crystal; symmetry; system; method; result
Sn2Ge2S4TeSe3; -; atomically thin sheet; DFT (LDA); calculated band gap 0.00 eV
Mn2BiBr; P3m1; -; RPBE; calculated smallest direct gap 0.554 eV
CdMgSSe; P3m1; +1.5% uniaxial strain along [1-100]; DFT (LDA); volume 24.7 Å³ per atom
Mo3S4Se2; -; atomically thin sheet, +0.5% equibiaxial in-plane strain; SevenNet-0 (machine-learned potential); lowest optical phonon at the zone centre (negative if imaginary) 72.98 cm⁻¹